DFT results

Formula & Symmetry & System & Method & Result & experiment \\
\hline
monoclinic ordered Hf₀.₅Zr₀.₅O₂ & P2₁ & - & DFT-r2SCAN & mean phonon frequency (Hf) 161 cm-1; mean phonon frequency (Zr) 230 cm-1; mean phonon frequency (O) 458 cm-1 & - \\
monoclinic Ga₂TeSe₂ & Cc & - & DFT-r2SCAN & powder d 25.7 pm/V; largest d with pump and harmonic polarised alike 49.6 pm/V; Miller ratio 0.098 pm/V & - \\
perovskite ZrCaS₃ & - & - & DFT-r2SCAN & electronic permittivity 8.17; ionic permittivity 37.4; refractive index 2.86; birefringence 0.115; reflectance below the gap 0.232; electronic polarisability 18.7 Å³ per formula unit & - \\
hexagonal CsPbCO₃F & P6̄m2 & electron carriers & HSE06 + spin-orbit coupling & Seebeck coefficient at 600 K (doping 1e+18 per cm³) -619 μV/K; Seebeck coefficient at 600 K (doping 1e+19 per cm³) -422 μV/K; Seebeck coefficient at 600 K (doping 1e+20 per cm³) -232 μV/K; Seebeck coefficient at 600 K (doping 1e+21 per cm³) -93 μV/K & - \\
monoclinic SrGeV₂O₈ & C2/c & at 600 kelvin & DFT-r2SCAN & median free path (heat carriers) 10 nm; median speed (heat carriers) 2.7 km/s; median lifetime (heat carriers) 3.1 ps & - \\
monoclinic ordered Sc₀.₁₂₅Al₀.₈₇₅N & Cm & N 1s XPS peak & DFT-HSE06 & binding energy from the valence band top 393.57 eV & - \\
orthorhombic La₂O₅C & Ama2 & electron carriers & r²SCAN + spin-orbit coupling & Seebeck coefficient at 300 K (doping 1e+18 per cm³) -608 μV/K; Seebeck coefficient at 300 K (doping 1e+19 per cm³) -410 μV/K; Seebeck coefficient at 300 K (doping 1e+20 per cm³) -220 μV/K; Seebeck coefficient at 300 K (doping 1e+21 per cm³) -70 μV/K & - \\
rhombohedral Cd₂P₂Se₆ & R3̄ & - & r²SCAN+rVV10 & energy above hull 0.0 meV/atom; cohesive energy 3.01 eV/atom; density 5.09 g/cm³ & density = 5.12 g/cm³ (rhombohedral, experimental density) \\